{"compound": "V8C7", "space_group": "P4_332, no. 212", "system": "ion: H, by: interstitial, directions: 1", "method": "a learned potential (on structures that it relaxed and DFT didn't)", "MLFF-predicted migration energy Em of H_i along the easiest route [eV]": 2.40}
{"compound": "CrTi2O6", "space_group": "C2/m", "system": "ion: H, by: interstitial, directions: 1", "method": "a learned potential (on structures that it relaxed and DFT didn't)", "MLFF-predicted migration energy Em of H_i along the easiest route [eV]": 0.693}